DFT results

ordered Hf0.5Zr0.5O2 (#7), La-Ga pair (La_Hf–Ga_Hf), polar orthorhombic phase, Hf and Zr in alternate (001) planes, charge -1, spin 1/2, about C1 symmetry, nucleus: Zr with 7 O at 2.05 to 2.32 Å, 2.15 Å from the atom with the most spin | r2SCAN on HSE06 geometries (remark: this charge is never the stable one; the isotropic part lacks core polarization; in a test radical the isotropic part was over 25% off the all-electron value) | anisotropic component (A∥ − A_iso)/2 of the ⁹¹Zr hyperfine tensor -4.03 MHz
monoclinic zirconia (#14), H-Cl pair (H_i–Cl_O), charge -1, spin 1/2, on the O site with 3 Zr at a mean 2.09 Å, about C1 symmetry, nucleus: Zr with 6 O at 2.04 to 2.38 Å, 1 H at 2.11 Å and 1 Cl at 2.73 Å, 3.56 Å from the atom with the most spin | r2SCAN on HSE06 geometries (remark: hardly checked against measurements for such a metal; the orbital term is left out, and may be large; the isotropic part lacks core polarization; in a test radical the isotropic part was over 25% off the all-electron value) | anisotropic component (A∥ − A_iso)/2 of the ⁹¹Zr hyperfine tensor 0.83 MHz